First-principles data

When the (11-20) facet of Au6BaGe (space group R-3m, No. 166) (10.2 Å thick film) is calculated with PBEsol, the vacuum work function is 4.62 eV. We ran LDA on the (1 1 1) facet of Sn2Cu (space group Fm-3m, No. 225) (7.4 Å thick film) and found that its vacuum work function is 4.29 eV. We ran PBEsol on the (100) surface of NiAl2 (space group C2/m) (6.4 Å film) and found that its vacuum work function is 4.54 eV. When the (110) surface of Co4PtNi4 (space group I4/mmm) (15.9 Å film) is calculated with PBEsol, the vacuum work function is 4.98 eV.